Simulation summary

A neutral As vacancy in CuIn3As2Se2 in P-4m2 (32-atom cell, from the pure elements) was studied in PET-OMat-S (machine-learned potential), where its defect formation enthalpy ΔHf equals 2.07 eV. Within r2SCAN+rVV10, a neutral Se-on-Co antisite in a sheet of CoPtSe4 (36-atom cell, from the pure elements) is found to have a defect formation enthalpy ΔHf of 1.22 eV. Neutral C in an interstitial position in TiNbZn2 in P4/mmm (32-atom cell, from the pure elements) was studied in r²SCAN, where its defect formation enthalpy ΔHf equals -0.22 eV. Neutral He in an interstitial position in LaTiO3 in R-3c (30-atom cell, from the pure elements) was studied in PBEsol, where its defect formation enthalpy ΔHf equals 1.90 eV. Within OFR2, neutral Zn on the Au site (site 5 of 5) in Au12AgZn3 in P4/mmm (32-atom cell, from the pure elements) (remark: doubtful: it includes the strain energy of another functional's geometry) is found to have a defect formation enthalpy ΔHf of -0.10 eV. A neutral vacancy on the Se sublattice in Tl2SeCl2Br4 in I4/m (36-atom cell, from the pure elements) was studied in LDA (remark: doubtful: it includes the strain energy of another functional's geometry), where its defect formation enthalpy ΔHf equals 3.05 eV. A neutral vacancy on the Te sublattice (site 1 of 2) in Sc5Te2 in Cmcm (28-atom cell, Sc-rich) was studied in PBEsol (remark: doubtful: it relaxed to a cell whose proportions differ from the given one's by over 8%), where its defect formation enthalpy ΔHf equals 1.43 eV. Neutral Si on the Ge site in GeSi11 in R3 (48-atom cell, Si-rich) was studied in HSE06 (remark: doubtful: it includes the strain energy of another functional's geometry), where its defect formation enthalpy ΔHf equals 0.16 eV. Within r²SCAN, a neutral vacancy on the Cs sublattice (4-fold site) in anti-PbCl2-type Cs2S (48-atom cell, Cs-rich) is found to have a defect formation enthalpy ΔHf of 2.62 eV. Within MACE-MPA-0 (machine-learned potential), a neutral Ti vacancy in TiFePd4 in Cmmm (36-atom cell, from the pure elements) is found to have a defect formation enthalpy ΔHf of 2.89 eV. Within SevenNet-0 (machine-learned potential), a neutral vacancy on the Sc sublattice in Sc2CoSi2 in P4/mbm (30-atom cell, from the pure elements) is found to have a defect formation enthalpy ΔHf of 2.91 eV. A neutral H interstitial in CsCl-type CaPd in Pm-3m (32-atom cell, Ca-rich) was studied in HSE06 (remark: doubtful: it includes the strain energy of another functional's geometry), where its defect formation enthalpy ΔHf equals -0.46 eV.